B3LYP-D4/C-PCM with no outer waters gives the [Fe(NO3)(H2O)5]²⁺ complex in water (pentagonal bipyramidal, sextet, ligand bound by 2 O; ligand, in any protonation state: nitrate) a bond length r(O-H) at the H bearing the most positive charge of 0.974 Å, a zero point energy EZP of 369.7 kJ/mol and a co-ordination number of the iron centre of 7.
B3LYP-D4/C-PCM with no outer waters gives the [Pd(C2H7NO)(H2O)2]²⁺ complex in water (square planar, singlet, ligand bound by 1 alcohol OH and 1 amine N, protonated at coordinated alcohol O; ligand, in any protonation state: ethanolamine) a bond length r(O-H) at the H bearing the most positive charge of 0.975 Å, a zero point energy EZP of 404.3 kJ/mol and a co-ordination number of the palladium centre of 4.
B3LYP-D4/C-PCM with no outer waters gives [CrCl3(OH)(H2O)2]- in aqueous media (spin-3/2 octahedral complex) a bond length r(O-H) at the H bearing the most positive charge of 0.973 Å, a zero point energy EZP of 173.0 kJ/mol and a co-ordination number of the chromium centre of 6.
B3LYP-D4/C-PCM with no outer waters gives [Ti(C5H7NO4)(OH)2(H2O)] dissolved in water (distorted octahedral, singlet, ligand bound by 1 amine N and 2 carboxyl O; ligand, in any protonation state: L-glutamate) a bond length r(O-H) at the H bearing the most positive charge of 0.971 Å, a zero point energy EZP of 479.1 kJ/mol and a co-ordination number of the titanium centre of 6.